1. MoGeSi (P4/nmm, #129): r2SCAN meta-GGA crystal density 7.66 g/cm³, decomposition energy ΔEd (compound minus competing phases) 41 meV atom⁻¹, cohesive energy per atom 5.00 eV per atom, total density of states (TDOS) at EF 0.08 per eV per atom
2. CuNi₇Sc₈P₈H (Pm, #6), spin-unpolarized: r2SCAN meta-GGA crystal density 5.33 g/cm³, cohesive energy per atom 5.09 eV per atom, total density of states (TDOS) at EF 0.214 per eV per atom